{"compound": "elementary step SiCl2CH3* + * → CH3* + SiCl2* on Si-terminated Mo5Si3(110)", "method": "RPBE//rev-vdW-DF2", "remark": "not checked against measurements", "energy of reaction with all species adsorbed separately [eV]": -0.11}
{"compound": "dissociation of adsorbed SiH3Cl into adsorbed SiH2Cl and adsorbed H on the Si-terminated (011) surface of PtSi (b < a < c setting) precovered with 6.3 Cl per nm²", "system": "A = 1.58 nm²", "method": "r2SCAN+rVV10//rev-vdW-DF2", "remark": "not checked against measurements; the surface itself rearranges", "energy of reaction with all species adsorbed separately [eV]": -0.09}